Computed values

With DFT-PBEsol, we obtain for wurtzite ZnO doped with Sc (12.5% of cation sites), charge-compensated by cation vacancies (6.25% of cation sites) (0 GPa, Zn$_{39}$Sc$_{6}$O$_{48}$ quasirandom supercell, single configuration) (remark: not checked against measurements) a static k value perpendicular to the c-axis at fixed strain of 9.43 and a static relative permittivity ε$_{r}$ along c at constant strain of 12.00.